DFT results

| Compound | Symmetry | System | Method | Remark | Result |
|---|---|---|---|---|---|
| amorphous MoO<sub>3</sub> with 4.1 OH/nm² (model of the native oxide on Mo) | - | reaction O-H* + Ru(EtCp)(NC4H4) → O-Ru(NC4H4)* + EtCpH (Ru(EtCp)(NC4H4) = (ethylcyclopentadienyl)(pyrrolyl)ruthenium), 1.46 nm² cell | r²SCAN+rVV10 | one patch of a glass that a learned potential made | length of the new Ru-O bond in the product 1.97 Å |
| TaN | #187 | vacancy-mediated migration of Al, on Ta's site, paired with a vacancy of Ta | PBEsol on r²SCAN geometries | not checked against measurements; a structure wasn't relaxed in its final electronic state; activation energies built on it missed their lab check | migration barrier (within the (001) plane) 3.37 eV; upper bound on the migration barrier (in all three dimensions) 4.15 eV; top of the highest hop in which the guest moves (above the lowest guest-vacancy pair) 1.17 eV |
| wurtzite GaN with Mg on 4.17% of the cation sites and Ti on 4.17% of the cation sites | - | stress-free, one quasi-random Ga44Mg2Ti2N48 cell, lowest unconstrained path found for polarization reversal in 48 formula units | r²SCAN+rVV10 | not checked against measurements | switching barrier 112.6 meV per formula unit |
| amorphous indium gallium zinc oxide with an atomic ratio of In:Ga:Zn = 4:1:1 | - | O atom (bonded to 4 In; 3.62 Å from the defect) at an O vacancy (charge 0; the missing O was bonded to 4 In; nearest metals In at 1.6 Å, In at 2.0 Å, In at 2.2 Å, In at 2.6 Å and Ga at 3.7 Å) | HSE06 on r²SCAN geometries | such values missed their lab check; a learned potential made the glass; it may ionize in a larger cell; the sign means little, as η is near 1 | quadrupole coupling C_Q of ¹⁷O -1.00 MHz |
| the gas-phase dissociation NsBu2⁻ → CH3CH2CHNCH(CH3)CH2CH3 + CH3⁻ | - | parent molecule: di-sec-butylaminyl radical | ωB97M-V//ωB97X-D3(BJ) | not checked against measurements | dissociation energy at 0 K 1.59 eV |
| hydrogenated amorphous silicon nitride (SiN:H) with 20% H (modelled as Si44N62H26) | - | reaction Si-H + H2O → Si-OH + H2 of one molecule with one Si-H bond, at one 1.48 Å bond picked for a low transition state, with the attacked Si bonded to 1 H and 3 N, and the leaving H to 1 Si | transition-state theory on r²SCAN+rVV10 | not checked against measurements; the glass is a bond-switching model; other bonds change too; no tunnelling or back reaction | log10 of the prefactor in s⁻¹ (including the zero-point term, 25 °C) 12.5; log10 of the rate constant in s⁻¹ (once the molecule is beside the bond, 400 °C) -0.8; log10 of the rate per bond in s⁻¹ (in equilibrium with the gas at 1 bar, 400 °C) -2.2; log10 of the prefactor in s⁻¹ (including the zero-point term, 400 °C) 11.8; log10 of the rate constant in s⁻¹ (once the molecule is beside the bond, 900 °C) 4.3; log10 of the rate per bond in s⁻¹ (in equilibrium with the gas at 1 bar, 900 °C) 0.8 |
| C | #227 | substitutional O, charge -2, no free-carrier scattering, 1e20 defects/cm³ | r²SCAN + T-matrix and Boltzmann transport | this method missed its lab check on dopants that give free carriers | reduction of the lattice thermal conductivity at 300 K 72 %; added thermal resistivity at 300 K 1.1 m K/kW |
| amorphous Si<sub>3</sub>N<sub>4</sub>, surface groups: 4.3 NH<sub>2</sub>/nm² + 4.3 NH/nm² | - | reaction [C5H7O2]* + TiCl4 → Cl* + [C5H7O2]TiCl3 at a full inhibitor layer of acetylacetone (enol) (bound by Hacac + NH2* → C5H7O2* + NH3; 3.4 per nm²), 1.16 nm² cell, gas at 10 Pa | transition-state theory on optB88-vdW//r²SCAN+rVV10 | not checked against measurements; a higher saddle may lie on the way; its edge-sharing tetrahedra may be unusually reactive; one patch of a glass that a learned potential made; the slab has a lower form; with estimated vibrations | log10 of the net rate per site in s⁻¹, ignoring competing reactions (150 °C) -28.8; log10 of the net rate per site in s⁻¹, ignoring competing reactions (250 °C) -23.3; log10 of the net rate per site in s⁻¹, ignoring competing reactions (350 °C) -19.5 |
| cleavage of the P–O bond in PH(O)(OCH<sub>2</sub>CH<sub>3</sub>)-OCH<sub>2</sub>CH<sub>3</sub> by aqueous OH⁻ | - | 3 further explicit waters, etchant at 1 mol/L, associative path | PBE0-D3(BJ)/SMD//B3LYP-D4 | this method missed its lab check | Gibbs energy barrier at 25 °C (largest rise from the reactants or any minimum reached first) 70.9 kJ/mol; log10 of the Eyring rate per bond in s⁻¹ (25 °C, 1 mol/L of etchant) 0.4 |
| an isolated pair of neutral Al and Sc atoms | - | lowest electronic state found, classical scattering by the repulsive part of the potential, by centre-of-mass energy | scalar-relativistic LDA | not checked against measurements | momentum-transfer cross section (at 100 eV) 3.20 Å²; momentum-transfer cross section (at 300 eV) 1.73 Å²; momentum-transfer cross section (at 1000 eV) 0.755 Å²; momentum-transfer cross section (at 3000 eV) 0.332 Å² |
| SiH(NMe2)3 adsorbed on TiN(111), with a full layer of O in the places of the next N | - | coverage 1.08 per nm², reacted: its Si on 1 O, rearranged, and in the adsorbate 1 Si-H bond opened and 1 N-H bond formed | rev-vdW-DF2 | not checked against measurements; an idealized termination; other products may be lower | reactive adsorption energy from the gas (negative if exothermic) -1.91 eV |
| amorphous HfO2 with 6.7 OH per nm², carrying the product of O-H* + MoO2Cl2 → O-MoO2Cl* + HCl | - | H2 adsorbed, 1.19 nm² cell, gas at 10 Pa | transition-state theory on r²SCAN+rVV10 | not checked against measurements; one patch of a glass that a learned potential made | log10 of the equilibrium fractional coverage by the intact molecule, ignoring reactions (250 °C) -7.4 |
| N at the Σ5 (210)[001] symmetric tilt grain boundary in bcc Mo | - | interstitial, 1.13 solute atoms per nm² | LAK + Landauer transport | the same calculation in r2SCAN missed its lab check on pure metals' clean boundaries; may not be converged | specific resistance added to the clean boundary's 0.071 fΩ m²; specific resistance 1.06 fΩ m²; mean electron reflection probability 55.3 %; Landauer conductance per area 0.5210 ×10¹⁵ S/m² |
| Rh(111) with adsorbed cyclo-CH<sub>2</sub>CH<sub>2</sub>CH<sub>2</sub>CHCH | - | - | r²SCAN+rVV10//rev-vdW-DF2 | the same calculation in rev-vdW-DF2 missed its lab check on binding energies; the slab's lower magnetic state isn't used | harmonic free energy of adsorption at 10 Pa (200 °C) -0.48 eV; harmonic free energy of adsorption at 10 Pa (300 °C) -0.21 eV; harmonic free energy of adsorption at 10 Pa (400 °C) 0.05 eV |
| the gas-phase reaction Ga(tBu)3 + H2O → Ga(tBu)2(OH) + isobutane | - | - | transition-state theory on ωB97M-V//PBE0-D3(BJ) | not checked against measurements; the barrier from the reactants' complex may be much higher | log10 of the rate per molecule in s⁻¹ under 100 Pa of the co-reactant (200 °C) -2.5; log10 of the rate per molecule in s⁻¹ under 100 Pa of the co-reactant (300 °C) -1.6; log10 of the rate per molecule in s⁻¹ under 100 Pa of the co-reactant (400 °C) -1.0 |
| the reaction Ru(CH2CHCHCH2)(PhEt)(g) + 4 NH3(g) → Ru(s) + PhEt(g) + 4 HCN(g) + 7 H2(g) | - | PhEt: ethylbenzene | RPBE//rev-vdW-DF2 | this method missed its lab check, putting depositions too far uphill | electronic reaction energy 6.66 eV; reaction free energy with each gas at 1 bar (200 °C) 0.51 eV; reaction free energy with each gas at 1 bar (300 °C) -0.45 eV; reaction free energy with each gas at 1 bar (400 °C) -1.42 eV |